With r2SCAN+U, we obtain for NiTa2O6 in P321 (at 600 K) a percentage ratio of third-order to harmonic forces under classical thermal sampling of 21, a four-phonon percentage of the total scattering rate of heat-carrying phonons of 9 and a wave-like tunneling share of κ$_L$ in percent of 22.
Calculations on GeTeSe in C2/m (at 300 K) with r2SCAN+rVV10 yield a percentage ratio of third-order to harmonic forces under classical thermal sampling of 20, a four-phonon percentage of the total scattering rate of heat-carrying phonons of 12 and a wave-like tunneling share of κ$_L$ in percent of 4.
With r2SCAN+rVV10, we obtain for In4Se3 in Pnnm (at 300 K) a percentage ratio of third-order to harmonic forces under classical thermal sampling of 23, a four-phonon percentage of the total scattering rate of heat-carrying phonons of 16 and a wave-like tunneling share of κ$_L$ in percent of 16.
Calculations on BiVO$_5$P in P$\bar{1}$ (evaluated at temperature T = 600 K) with r2SCAN+U yield a percentage ratio of third-order to harmonic forces under classical thermal sampling of 20, a four-phonon percentage of the total scattering rate of heat-carrying phonons of 12 and a wave-like tunneling share of κ$_L$ in percent of 14.
With r2SCAN, we obtain for ordered Hf$_{0.5}$Zr$_{0.5}$O$_2$ in P$\bar{1}$ (evaluated at temperature T = 300 K) a percentage ratio of third-order to harmonic forces under classical thermal sampling of 12, a four-phonon percentage of the total scattering rate of heat-carrying phonons of 3 and a wave-like tunneling share of κ$_L$ in percent of 4.
Calculations on WZ AlAs (evaluated at temperature T = 300 K) with r2SCAN yield a percentage ratio of third-order to harmonic forces under classical thermal sampling of 16, a four-phonon percentage of the total scattering rate of heat-carrying phonons of 20 and a wave-like tunneling share of κ$_L$ in percent of 0.00.
Calculations on Ca$_2$NI in P6$_3$/mmc (evaluated at temperature T = 300 K) with r2SCAN yield a percentage ratio of third-order to harmonic forces under classical thermal sampling of 16, a four-phonon percentage of the total scattering rate of heat-carrying phonons of 8 and a wave-like tunneling share of κ$_L$ in percent of 3.
With r2SCAN+rVV10, we obtain for In$_2$SrS$_4$ in Cccm (evaluated at temperature T = 300 K) a percentage ratio of third-order to harmonic forces under classical thermal sampling of 18, a four-phonon percentage of the total scattering rate of heat-carrying phonons of 7 and a wave-like tunneling share of κ$_L$ in percent of 5.
Calculations on Cr$_4$LaSe$_8$ in R$\bar{3}$m (evaluated at temperature T = 600 K) with r2SCAN yield a percentage ratio of third-order to harmonic forces under classical thermal sampling of 27, a four-phonon percentage of the total scattering rate of heat-carrying phonons of 12 and a wave-like tunneling share of κ$_L$ in percent of 11.
Calculations on WTe$_2$ in P$\bar{6}$m2 (evaluated at temperature T = 300 K) with r2SCAN+rVV10 yield a percentage ratio of third-order to harmonic forces under classical thermal sampling of 14, a four-phonon percentage of the total scattering rate of heat-carrying phonons of 4 and a wave-like tunneling share of κ$_L$ in percent of 0.00.
With r2SCAN, we obtain for thenardite-type Cd$_2$SiO$_4$ (evaluated at temperature T = 600 K) a percentage ratio of third-order to harmonic forces under classical thermal sampling of 21, a four-phonon percentage of the total scattering rate of heat-carrying phonons of 17 and a wave-like tunneling share of κ$_L$ in percent of 25.
With r2SCAN+U, we obtain for NiY$_2$B$_4$O$_{10}$ in P2$_1$/c (evaluated at temperature T = 300 K) a percentage ratio of third-order to harmonic forces under classical thermal sampling of 11, a four-phonon percentage of the total scattering rate of heat-carrying phonons of 2 and a wave-like tunneling share of κ$_L$ in percent of 4.